First-principles data

Crystal  Symmetry  Functional  Result
niobium-doped WS2 with a dopant concentration of 10^20.62 cm⁻³, grown at 600 °C and anion share 0.1  -  VASP (PBEsol with hybrid band edges)  decimal logarithm of the hole number density per cubic centimetre 20.62; acceptor depth 0.186 eV; dopant supersaturation 0.651 eV
B1 Li1 O6 Si2  C2  r2SCAN  net magnetic moment μ 0.0 μB per atom
(0001)-oriented C3 La3 Th2 surface  R-3m  r²SCAN+rVV10  specific surface energy 0.6 J/m2
GaP (dopant: Mg, doping level: 1×10¹³/cm³, strain: +0.44%)  -  VASP (PBEsol)  E_bind 44.4 meV; root mean square (RMS) radius 2.55 nm